{"formula": "SnGe4Se4Te", "sg": "R3m, rhombohedral", "xc": "HISS", "theoretical lowest direct bandgap [eV]": 0.834}